DFT results

We ran optB88-vdW//rev-vdW-DF2 on cyclo-C(O)CCHCHCHCHCHCH adsorbed on Cu(111) (remark: the same calculation in rev-vdW-DF2 missed its lab check) and found that its reaction energy to form it from the gases H2O, CH4 and H2 is 10.61 eV.